Computed values

HISS run on a regular Si-Si bond near the interface of Si4O5N2 on Si(001), 0.1 Å into the amorphous Si4O5N2 from interface 2, total charge 0, reaction: Si-Si + HF → Si-F + H-Si (remark: one path at one site in one model; the reactants have a lower arrangement; not checked against measurements) finished: energy of the reaction-path starting point relative to the neutral site and HF at infinite separation = 0.32 eV
ωB97M-V//ωB97X-D3(BJ) run on the gas-phase ion-pair formation e⁻ + SnCl2I → SnCl2⁺ + I⁻ + e⁻ (remark: not checked against measurements) finished: 0 K thermochemical threshold energy = 7.71 eV